Formula, Space group, Functional, Remark, Energy of mixing from Nb3Au and Zr3Au in the Pm-3n structure [meV/atom]
Au₂Nb₅Zr, P4̄m2, DFT (LDA), doubtful: it includes the strain energy of another functional's geometry, 3.915
Au₂NbZr₅, P4̄m2, DFT (LDA), doubtful: it includes the strain energy of another functional's geometry, -5.782